Simulation summary

compound & symmetry & theory & result \\
\hline
ScAlCO & R$\bar{3}$m, rhombohedral & r2SCAN & electronic permittivity by r2SCAN 7.82 \\
CuCdGaS$_{3}$ & Cm, monoclinic & r2SCAN & electronic permittivity by r2SCAN 7.12 \\
monoclinic LaPt$_{2}$Ge$_{2}$ & P2$_{1}$/c, monoclinic & r2SCAN & least Grüneisen parameter of a zone-centre line above 50 cm⁻¹ 0.69; highest zone-centre line's Grüneisen parameter 1.91; highest zone-centre line's slope with pressure 3.26 cm⁻¹ per GPa; highest vibration at Γ, without the longitudinal shift 232 cm⁻¹; highest Raman-active line's slope with pressure 3.26 cm⁻¹ per GPa; bulk modulus under hydrostatic pressure 136 GPa \\
Li4Mn3V3W2O16 & Cm & r2SCAN+U & volume 11 Å³/atom \\